According to HSE06-D3(BJ)//r2SCAN+rVV10, the reaction Hf(CF3COO)* + F* + CF3COOH(g) → Hf(CF3COO)2* + HF(g) at a top Hf atom (originally bonded to 6 F; already out on the surface, 6.3 Å from its lattice site) on surface-fluorinated monoclinic HfO2(-111) (F coverage: 18.3 atoms/nm²) (in a rebuilt form of the surface, 1.31 nm² cell) (remark: not checked against measurements; the surface has many rebuilt forms, and lower ones may exist; the surface is metastable, as it has a lower form) has a ΔE_rxn for the ligand-uptake step of -0.50 eV.
At the DD-PBE0 on HSE06 geometries level, a Mo atom occupying a Si lattice site (Mo_Si) in 3C-SiC (3C polytype, charge +1, spin 1/2, about D2d symmetry, nucleus: C with 4 Si at 1.87 to 1.89 Å, 4.77 Å from the atom with the most spin, mean of 8 alike) shows a ¹³C Fermi contact term a of 2.96 MHz, a ¹³C anisotropic hyperfine parameter b (A∥ = a + 2b) of 0.39 MHz and a Voronoi spin population of the atom of 0.003 electrons.
At the DFT (r2SCAN) level, polar orthorhombic Hf0.5Zr0.5O2 (No. 29) with 1.56% of the anions replaced by C and 1.56% of the O sites vacant to balance charge (stress-free, one quasi-random Hf16Zr16CO62 cell, uniform polarization reversal through the tetragonal structure) (remark: not checked against measurements) shows a switching barrier E_b of 34.9 meV per formula unit, an energy offset of the reversed-polarization state from the starting state, without dopant migration of -0.5 meV per formula unit and a switched charge density along c divided by two (P_s) of 45.3 μC/cm².
According to hybrid DFT (HSE06), a Ni atom occupying a Zr lattice site (Ni_Zr) in TiZrPb2O6 [R3m, No. 160] (remark: less sure for a partly filled d or f shell; the host's gap is unsure; this method missed its lab check) has a (0/2−) defect level above the top of the valence band of 0.51 eV and a (0/2−) defect level below the bottom of the conduction band of 3.41 eV.
According to ωB97M-V/C-PCM//B3LYP-D4, SiF3–NHSi(CH3)3 + H2O (aqueous Si–N cleavage assisted by H3PO4, SiCN cluster model) (3 further explicit waters, etchant at 1 mol/L, associative path) (remark: this method missed its lab check; the change with temperature is unreliable; ωB97M-V's Si-N barriers are far below those from measured etch rates) has a log10 of the Eyring rate constant per bond (s⁻¹) at 80 °C and 1 M etchant of 3.0 and a log10 of the Eyring rate constant per bond (s⁻¹) at 160 °C and 1 M etchant of 4.5.
According to PBE0-D3(BJ)/SMD//B3LYP-D4, NH2O⁻ attack on a SiH(GeH3)2-GeH3 cluster representing SiGe with Si–Ge bond rupture in aqueous medium (3 further explicit waters, etchant at 1 mol/L, associative path) (remark: this method missed its lab check) has a ΔG(separated reactants → reactant complex) at 25 °C of 27.7 kJ/mol, a ΔG of the first intermediate (adduct) vs. separated reactants at 25 °C of 10.9 kJ/mol, a G_rel of intermediate 2 after bond scission and attachment of a new group to the center (25 °C, reference: separated reactants) of 32.8 kJ/mol, a Gibbs free energy of TS3 (H transfer) relative to the separated reactants at 25 °C of 72.4 kJ/mol and a G(product complex) − G(separated reactants) at 25 °C of -19.7 kJ/mol.
According to B3LYP-D4/C-PCM, the reaction intermediate for cleavage of the Ge–Se bond in GeH2(OH)-SeGeH3 (GeSe cluster model) by HCl in aqueous solution (3 further explicit waters, etchant at 1 mol/L, its parts already together, associative path; at this point: adduct) has a length of the Ge–Se bond to the leaving group of 2.395 Å, a d(Ge–Cl) of the new bond of 2.793 Å and an angle θ between the newly formed bond and the bond to the leaving group (LG) of 83 degrees.
At the PBEsol (partly with r2SCAN force constants) + T-matrix and Boltzmann transport level, a substitutional Be atom (Be_C) in diamond (C) (charge +1, 3 unpaired electrons, no free-carrier scattering, 1e20 defects/cm³) (remark: the same calculation in r2SCAN missed its lab check on dopants that give free carriers; leaves out scattering by the defect's spin or reorientation; from a small supercell, whose images affect the defect strongly) shows a mean phonon-defect scattering rate at 4 THz (force-constant perturbation only) of 0.30 ns⁻¹, a mean phonon-defect scattering rate at 6 THz (force-constant perturbation only) of 1.5 ns⁻¹, a mean phonon-defect scattering rate at 8 THz (force-constant perturbation only) of 5.1 ns⁻¹, a mean phonon-defect scattering rate at 12 THz (force-constant perturbation only) of 52 ns⁻¹, a mean phonon-defect scattering rate at 16 THz (force-constant perturbation only) of 150 ns⁻¹ and a mean phonon-defect scattering rate at 24 THz (force-constant perturbation only) of 110 ns⁻¹.
At the r2SCAN ΔSCF on r2SCAN+rVV10 geometries level, a C atom (in C11H10Co2O5; bonded to 2 C and 2 Co) of the adsorbed product of the step CCTBA → CO* + C11H10Co2O5* (CCTBA dissociates at its Co-C bond) on bare monoclinic-phase HfO2 (-111) substrate (coverage 0.76 per nm²) (remark: its lab check passed, but had no case like this; the product may have lower forms) shows a binding energy E_b of the carbon 1s level with respect to the vacuum level of the surface without adsorbates (calibrated to one measured line) of 289.67 eV.
According to PBEsol (partly with r2SCAN force constants) + T-matrix and Boltzmann transport, a Sn atom occupying a Sb lattice site (Sn_Sb) in zinc blende GaSb [F-43m, No. 216] (charge -1, no free-carrier scattering, 1e20 defects/cm³) (remark: the same calculation in r2SCAN missed its lab check on dopants that give free carriers; the host's gap nearly or wholly closes in this functional) has an average mass-only phonon-defect scattering rate at 0.5 THz of 4.4e-05 ns⁻¹, an average mass-only phonon-defect scattering rate at 1 THz of 0.0012 ns⁻¹, an average mass-only phonon-defect scattering rate at 1.5 THz of 0.022 ns⁻¹, an average mass-only phonon-defect scattering rate at 2 THz of 0.024 ns⁻¹ and an average mass-only phonon-defect scattering rate at 3 THz of 0.0097 ns⁻¹.
At the HSE06 on r2SCAN geometries level, a Ga atom (bonded to 4 O; 3.03 Å from the defect) at an O vacancy (charge +2; the missing O was bonded to 3 Ga; nearest metals Ga at 1.9 Å, Ga at 2.4 Å, Ga at 2.7 Å, Ga at 3.0 Å and Ga at 3.2 Å) in glassy Ga2O3 (remark: such values missed their lab check; a learned potential made the glass) shows a quadrupole interaction constant C_Q of the ⁷¹Ga nucleus of -16.7 MHz.
According to DFT (r2SCAN), an O atom (bonded to 3 In and 1 Zn; 3.58 Å from the defect) at interstitial H (charge -1; as a hydroxyl; nearest metals Zn at 2.5 Å, Zn at 2.6 Å, Ga at 2.7 Å, In at 2.9 Å and Zn at 3.0 Å) in amorphous mixed oxide of indium, gallium and zinc in the atomic proportions 1:1:2 (remark: not checked against measurements; a learned potential made the glass; metals trap two of the electrons, and in HSE06 such forms are almost never as stable as charge +1; includes a lasting rearrangement of the glass; without the cell's charged background, about 0.2 eV higher per unit of positive charge; with the core hole its sign may differ) has an initial-state chemical shift of the O 1s binding energy from its mean in the defect-free film of 0.20 eV and a change in the atom's initial-state O 1s binding energy on introducing the defect of -0.15 eV.
According to DFT (r2SCAN), an O atom (neighbours In at 2.10 Å (which has 6 O), In at 2.18 Å (6 O), In at 2.20 Å (4 O), In at 2.22 Å (6 O); 2.53 Å from the defect) at interstitial H (charge -1; as H on metal; nearest metals In at 1.8 Å, In at 2.3 Å, Ga at 2.5 Å, In at 3.2 Å and Ga at 3.5 Å) in a-InGaO (In:Ga = 2:1) (remark: not checked against measurements; a learned potential made the glass; usually not the lowest form at this charge; without the cell's charged background, about 0.2 eV higher per unit of positive charge; with the core hole its sign may differ) has an initial-state chemical shift of the O 1s binding energy from its mean in the defect-free film of -0.57 eV and a change in the atom's initial-state O 1s binding energy on introducing the defect of -0.58 eV.
At the binary-encounter-Bethe (BEB) theory on Hartree-Fock orbitals with an ωB97M-V threshold level, gaseous BMe2(acac) (name: (acetylacetonato)dimethylborane) (remark: not checked against measurements) shows a Maxwellian electron-impact ionization rate coefficient at T_e = 2 eV of 4e-16 m³/s, a Maxwellian electron-impact ionization rate coefficient at T_e = 3 eV of 3.3e-15 m³/s, a Maxwellian electron-impact ionization rate coefficient at T_e = 5 eV of 2.3e-14 m³/s and a Maxwellian electron-impact ionization rate coefficient at T_e = 10 eV of 1.3e-13 m³/s.
At the G0W0@ωB97X-D3(BJ)//ωB97X-D3(BJ) level, gaseous Ge(O)Me2 (name: dimethyloxogermanium) (remark: not checked against measurements) shows an ionization energy of occupied level 8, counted from the highest, degenerate levels grouped of 23.1 eV, an ionization energy of occupied level 9, counted from the highest, degenerate levels grouped of 23.6 eV and an ionization energy of occupied level 10, counted from the highest, degenerate levels grouped of 27.2 eV.
At the r2SCAN with semicore states level, an In atom (bonded to 5 O at 2.06 to 2.30 Å) in amorphous In2O3 (defect-free, quenched sample 5) (remark: such values missed their lab check, which had only other elements; a learned potential made the glass) shows a ¹¹⁵In nuclear quadrupole coupling constant (C_Q) of 210 MHz.